At the r2SCAN + SOC level, electrons in KSr4(BO3)3 (space group Ama2) shows a Seebeck coefficient α for a doping density of 1e+18/cm³ at 900 K of -550 uV/K, a Seebeck coefficient α for a doping density of 1e+19/cm³ at 900 K of -354 uV/K and a Seebeck coefficient α for a doping density of 1e+20/cm³ at 900 K of -169 uV/K.

According to HSE06 + SOC, electron transport in gamma-MoBi2O6 has a Seebeck coefficient α for a doping density of 1e+18/cm³ at 900 K of -722 uV/K, a Seebeck coefficient α for a doping density of 1e+19/cm³ at 900 K of -524 uV/K, a Seebeck coefficient α for a doping density of 1e+20/cm³ at 900 K of -327 uV/K and a Seebeck coefficient α for a doping density of 1e+21/cm³ at 900 K of -138 uV/K.

According to r2SCAN + SOC, electrons in Te2O5 (space group P21) has a Seebeck coefficient α for a doping density of 1e+18/cm³ at 900 K of -680 uV/K, a Seebeck coefficient α for a doping density of 1e+19/cm³ at 900 K of -482 uV/K, a Seebeck coefficient α for a doping density of 1e+20/cm³ at 900 K of -286 uV/K and a Seebeck coefficient α for a doping density of 1e+21/cm³ at 900 K of -104 uV/K.

At the r2SCAN + SOC level, electron transport in beta-berlinite (AlPO4) shows a Seebeck coefficient α for a doping density of 1e+18/cm³ at 900 K of -559 uV/K, a Seebeck coefficient α for a doping density of 1e+19/cm³ at 900 K of -362 uV/K and a Seebeck coefficient α for a doping density of 1e+20/cm³ at 900 K of -179 uV/K.

According to r2SCAN + SOC, p-type carriers in HfAg3F7 (space group Cm) (remark: The holes are so heavy that they may hop rather than move in bands, which the calculation assumes) has a Seebeck coefficient α for a doping density of 1e+18/cm³ at 900 K of 872 uV/K, a Seebeck coefficient α for a doping density of 1e+19/cm³ at 900 K of 674 uV/K, a Seebeck coefficient α for a doping density of 1e+20/cm³ at 900 K of 476 uV/K and a Seebeck coefficient α for a doping density of 1e+21/cm³ at 900 K of 276 uV/K.

According to HSE06 + SOC, electron transport in InSbS (space group C2/m) has a Seebeck coefficient α for a doping density of 1e+18/cm³ at 900 K of -515 uV/K, a Seebeck coefficient α for a doping density of 1e+19/cm³ at 900 K of -321 uV/K, a Seebeck coefficient α for a doping density of 1e+20/cm³ at 900 K of -161 uV/K and a Seebeck coefficient α for a doping density of 1e+21/cm³ at 900 K of -94 uV/K.

At the HSE06 + SOC level, p-type carriers in ScY7O12 (space group C2/c) (remark: The holes are so heavy that they may hop rather than move in bands, which the calculation assumes) shows a Seebeck coefficient α for a doping density of 1e+18/cm³ at 900 K of 837 uV/K, a Seebeck coefficient α for a doping density of 1e+19/cm³ at 900 K of 638 uV/K, a Seebeck coefficient α for a doping density of 1e+20/cm³ at 900 K of 440 uV/K and a Seebeck coefficient α for a doping density of 1e+21/cm³ at 900 K of 241 uV/K.

According to r2SCAN + SOC, electrons in Li3AlMo2O6(AsO4)2 (space group P-1) has a Seebeck coefficient α for a doping density of 1e+18/cm³ at 900 K of -798 uV/K, a Seebeck coefficient α for a doping density of 1e+19/cm³ at 900 K of -599 uV/K, a Seebeck coefficient α for a doping density of 1e+20/cm³ at 900 K of -401 uV/K and a Seebeck coefficient α for a doping density of 1e+21/cm³ at 900 K of -202 uV/K.

According to r2SCAN + SOC, holes in In3(BF4)F2 (space group Cmcm) has a Seebeck coefficient α for a doping density of 1e+18/cm³ at 900 K of 691 uV/K, a Seebeck coefficient α for a doping density of 1e+19/cm³ at 900 K of 493 uV/K, a Seebeck coefficient α for a doping density of 1e+20/cm³ at 900 K of 296 uV/K and a Seebeck coefficient α for a doping density of 1e+21/cm³ at 900 K of 116 uV/K.

According to HSE06 + SOC, p-type carriers in InMgCuTe3 (space group Cm) has a Seebeck coefficient α for a doping density of 1e+18/cm³ at 900 K of 632 uV/K, a Seebeck coefficient α for a doping density of 1e+19/cm³ at 900 K of 436 uV/K, a Seebeck coefficient α for a doping density of 1e+20/cm³ at 900 K of 249 uV/K and a Seebeck coefficient α for a doping density of 1e+21/cm³ at 900 K of 94 uV/K.

According to HSE06 + SOC, holes in α-SnS (space group Pnma) has a Seebeck coefficient α for a doping density of 1e+18/cm³ at 900 K of 301 uV/K, a Seebeck coefficient α for a doping density of 1e+19/cm³ at 900 K of 363 uV/K, a Seebeck coefficient α for a doping density of 1e+20/cm³ at 900 K of 187 uV/K and a Seebeck coefficient α for a doping density of 1e+21/cm³ at 900 K of 60 uV/K.

At the r2SCAN + SOC level, electron transport in CdHg2Se2S (space group Cmc2_1) (remark: The undoped crystal's own electrons and holes change the coefficient by 10 μV/K or more up to 10¹⁸ per cm³ at 600 K and up to 10¹⁹ at 900 K, and the second set's often at heavier doping and lower temperature too. Those values hang on the gap, and on giving electrons and holes the same relaxation time. r2SCAN usually makes a gap too narrow. HSE06 gives these bands a gap of 0.54 eV) shows a Seebeck coefficient α for a doping density of 1e+18/cm³ at 900 K of -98 uV/K and a Seebeck coefficient α for a doping density of 1e+19/cm³ at 900 K of -104 uV/K.